Calculated properties

formula & case & method & remark & result \\
\hline
P21/c monoclinic phase of HfO$_{2}$ with Sc dopants on 6.25% of cation sites and W co-dopants on 3.12% & stress-free, one quasi-random Hf29Sc2WO64 cell & r²SCAN+rVV10 & - & mean Born effective charge of Sc 3.96 e; mean Born effective charge of Hf 5.16 e; mean Born effective charge of W 6.59 e; mean Born effective charge of O -2.56 e \\
polar o-ZrO$_{2}$ with 6.25% of the cations replaced by Sc and 1.56% of the O sites left vacant as compensation & (001) film at -2% biaxial strain, one quasi-random Zr30Sc2O63 cell & r²SCAN+rVV10 & - & mean Born effective charge of Sc 3.95 e; mean Born effective charge of Zr 5.35 e; mean Born effective charge of O -2.68 e \\
monoclinic (P21/c) HfO2 with Sc on 3.12% of the cation sites and Ta on 3.12% of the cation sites & stress-free, one quasi-random Hf30ScTaO64 cell & r²SCAN+rVV10 & - & mean Born effective charge of Sc 3.97 e; mean Born effective charge of Hf 5.15 e; mean Born effective charge of Ta 6.16 e; mean Born effective charge of O -2.57 e \\
Hf$_{0.5}$Zr$_{0.5}$O$_{2}$:Sc (18.8 cat%) in the monoclinic P21/c phase with compensating V_O on 4.69% of sites & stress-free, one quasi-random Hf13Zr13Sc6O61 cell & r²SCAN+rVV10 & - & mean Born effective charge of Sc 3.86 e; mean Born effective charge of Hf 5.09 e; mean Born effective charge of Zr 5.16 e; mean Born effective charge of O -2.56 e \\
tetragonal P42/nmc ZrO$_{2}$ with Sc and Nb substituting 6.25% and 6.25% of the cations, respectively & stress-free, one quasi-random Zr28Sc2Nb2O64 cell & r²SCAN+rVV10 & - & mean Born effective charge of Sc 4.10 e; mean Born effective charge of Zr 5.46 e; mean Born effective charge of Nb 6.20 e; mean Born effective charge of O -2.71 e \\
polar orthorhombic HfO$_{2}$ doped with 6.25% Sc (cation-site basis) with both compensating (1.56%) and uncompensated (1.56%) vacancies on the O sites & stress-free, one quasi-random Hf30Sc2O62 cell & r²SCAN+rVV10 & - & mean Born effective charge of Sc 3.97 e; mean Born effective charge of Hf 5.13 e; mean Born effective charge of O -2.61 e \\
monoclinic (P21/c) ZrO2 with Sc on 6.25% of the cation sites and compensating vacancies on 1.56% of the O sites & stress-free, one quasi-random Zr30Sc2O63 cell & r²SCAN+rVV10 & - & mean Born effective charge of Sc 3.90 e; mean Born effective charge of Zr 5.27 e; mean Born effective charge of O -2.63 e \\
tetragonal (P42/nmc) phase of HfO$_{2}$ doped with Sc on 6.25% of cation sites, with 1.56% of the O sites vacant for charge compensation & clamped to the polar phase's (001) plane at 0% biaxial strain, in its own lowest orientation, one quasi-random Hf30Sc2O63 cell & r²SCAN+rVV10 & the tetragonal cell is distorted, and is tetragonal only on average & mean Born effective charge of Sc 3.86 e; mean Born effective charge of Hf 5.19 e; mean Born effective charge of O -2.59 e \\